Simulation summary

HSE06 on r2SCAN geometries gives a Zn atom (neighbours O at 1.89, 1.90, 1.98 and 2.25 Å; nearest metal Ga at 2.70 Å; 4.62 Å from the defect) at an O vacancy (charge +1; the missing O was bonded to 1 In, 1 Ga and 1 Zn; nearest metals Ga at 1.5 Å, Zn at 2.0 Å, In at 2.4 Å, Zn at 3.0 Å and In at 3.6 Å) in amorphous InGaZnO4 of low density (5.24 g/cm³) (remark: not checked against measurements; a learned potential made the glass; the isotropic part lacks core polarization; this form is never the stable one in HSE06) an isotropic ⁶⁷Zn hyperfine coupling constant of 20.9 MHz, a ⁶⁷Zn hyperfine principal value (smallest in magnitude) of 19.9 MHz, a principal value of A(⁶⁷Zn) with the second-largest magnitude of 20.2 MHz and a ⁶⁷Zn hyperfine tensor eigenvalue of greatest magnitude of 22.7 MHz.
LAK on r2SCAN geometries predicts that a Zn atom (neighbours O at 1.87, 1.95, 1.96 and 2.01 Å; nearest metal Zn at 2.88 Å; 2.41 Å from the defect) at an O vacancy (charge +1; the missing O was bonded to 4 Zn; nearest metals Zn at 1.8 Å, Zn at 1.9 Å, Zn at 2.4 Å, Zn at 3.0 Å and Zn at 3.1 Å) in amorphous Ga-Zn oxide (Ga:Zn = 1:5) (remark: not checked against measurements; a learned potential made the glass; the isotropic part lacks core polarization; this form is never the stable one in HSE06) has an isotropic ⁶⁷Zn hyperfine coupling constant of -8.5 MHz, a ⁶⁷Zn hyperfine principal value (smallest in magnitude) of -7.6 MHz, a principal value of A(⁶⁷Zn) with the second-largest magnitude of -8.3 MHz and a ⁶⁷Zn hyperfine tensor eigenvalue of greatest magnitude of -9.5 MHz.
HSE06 on r2SCAN geometries predicts that a Zn atom (neighbours O at 1.87 and 1.90 Å; nearest metal Zn at 2.90 Å; 1.74 Å from the defect) with the most spin in its sphere at an O vacancy (charge +1; the missing O was bonded to 1 Ga and 3 Zn; nearest metals Zn at 1.7 Å, Zn at 2.0 Å, Zn at 2.6 Å, Ga at 2.7 Å and Ga at 3.4 Å) in non-crystalline In–Ga–Zn oxide with [In]:[Ga]:[Zn] = 1:3:6 (remark: not checked against measurements; a learned potential made the glass; the isotropic part lacks core polarization; this form is never the stable one in HSE06) has an isotropic ⁶⁷Zn hyperfine coupling constant of 509 MHz, a ⁶⁷Zn hyperfine principal value (smallest in magnitude) of 497 MHz, a principal value of A(⁶⁷Zn) with the second-largest magnitude of 499 MHz and a ⁶⁷Zn hyperfine tensor eigenvalue of greatest magnitude of 530 MHz.
LAK on r2SCAN geometries gives a Zn atom (neighbours O at 1.93, 1.95, 2.01 and 2.10 Å; nearest metal Zn at 2.76 Å; 5.08 Å from the defect) at an O vacancy (charge +1; the missing O was bonded to 1 Ga and 3 Zn; nearest metals Ga at 1.9 Å, Zn at 2.2 Å, Zn at 2.3 Å, Zn at 2.5 Å and Zn at 3.5 Å) in amorphous Ga-Zn oxide (Ga:Zn = 1:2) (remark: not checked against measurements; a learned potential made the glass; it may ionize in a larger cell; the isotropic part lacks core polarization; this form is never the stable one in HSE06) an isotropic ⁶⁷Zn hyperfine coupling constant of 23.5 MHz, a ⁶⁷Zn hyperfine principal value (smallest in magnitude) of 22.4 MHz, a principal value of A(⁶⁷Zn) with the second-largest magnitude of 22.9 MHz and a ⁶⁷Zn hyperfine tensor eigenvalue of greatest magnitude of 25.4 MHz.
LAK on r2SCAN geometries gives a Zn atom (neighbours O at 1.88, 1.94 and 1.94 Å; nearest metal Ga at 2.80 Å; 2.35 Å from the defect) at an O vacancy holding one H (charge 0; as H on metal; the missing O was bonded to 1 Ga and 3 Zn; nearest metals Zn at 1.7 Å, Zn at 2.0 Å, Ga at 2.2 Å, Zn at 2.3 Å and Ga at 3.3 Å) in amorphous Ga-Zn-O with Ga:Zn = 1:1 (remark: not checked against measurements; a learned potential made the glass; the isotropic part lacks core polarization; this form is never the stable one in HSE06) an isotropic ⁶⁷Zn hyperfine coupling constant of 31.0 MHz, a ⁶⁷Zn hyperfine principal value (smallest in magnitude) of 22.0 MHz, a principal value of A(⁶⁷Zn) with the second-largest magnitude of 29.0 MHz and a ⁶⁷Zn hyperfine tensor eigenvalue of greatest magnitude of 42.1 MHz.
HSE06 on r2SCAN geometries gives a Zn atom (neighbours O at 1.97, 1.99, 2.00 and 2.01 Å; nearest metal Zn at 2.64 Å; 4.08 Å from the defect) at an O vacancy (charge +1; the missing O was bonded to 1 In and 3 Zn; nearest metals In at 1.6 Å, Zn at 2.0 Å, Zn at 2.2 Å, Zn at 2.6 Å and Zn at 3.0 Å) in non-crystalline In–Ga–Zn oxide with [In]:[Ga]:[Zn] = 5:1:6 (remark: not checked against measurements; a learned potential made the glass; the isotropic part lacks core polarization; this form is never the stable one in HSE06) an isotropic ⁶⁷Zn hyperfine coupling constant of 9.2 MHz, a ⁶⁷Zn hyperfine principal value (smallest in magnitude) of 8.4 MHz, a principal value of A(⁶⁷Zn) with the second-largest magnitude of 8.7 MHz and a ⁶⁷Zn hyperfine tensor eigenvalue of greatest magnitude of 10.4 MHz.
LAK on r2SCAN geometries gives a Zn atom (neighbours O at 1.93, 1.97 and 1.99 Å; nearest metal Ga at 2.96 Å; 1.99 Å from the defect) at an O vacancy (charge +1; the missing O was bonded to 2 Ga and 1 Zn; nearest metals Ga at 1.9 Å, Zn at 2.0 Å, Ga at 2.2 Å, Ga at 3.2 Å and Ga at 3.5 Å) in amorphous Ga-Zn-O with Ga:Zn = 2:1 (remark: not checked against measurements; a learned potential made the glass; the isotropic part lacks core polarization; this form is never the stable one in HSE06) an isotropic ⁶⁷Zn hyperfine coupling constant of 30.8 MHz, a ⁶⁷Zn hyperfine principal value (smallest in magnitude) of 24.8 MHz, a principal value of A(⁶⁷Zn) with the second-largest magnitude of 26.8 MHz and a ⁶⁷Zn hyperfine tensor eigenvalue of greatest magnitude of 40.7 MHz.
LAK on r2SCAN geometries gives a Zn atom (neighbours O at 1.93, 2.02, 2.03 and 2.32 Å; H at 1.82 Å; nearest metal Ga at 2.96 Å; 1.82 Å from the defect) at an O vacancy holding one H (charge 0; as H on metal; the missing O was bonded to 1 In, 1 Ga and 1 Zn; nearest metals Zn at 1.8 Å, Ga at 1.8 Å, In at 2.5 Å, Ga at 3.1 Å and Zn at 3.2 Å) in non-crystalline In–Ga–Zn oxide with [In]:[Ga]:[Zn] = 1:3:2 (remark: not checked against measurements; a learned potential made the glass; the isotropic part lacks core polarization; this form is never the stable one in HSE06) an isotropic ⁶⁷Zn hyperfine coupling constant of 28.4 MHz, a ⁶⁷Zn hyperfine principal value (smallest in magnitude) of 26.0 MHz, a principal value of A(⁶⁷Zn) with the second-largest magnitude of 26.7 MHz and a ⁶⁷Zn hyperfine tensor eigenvalue of greatest magnitude of 32.3 MHz.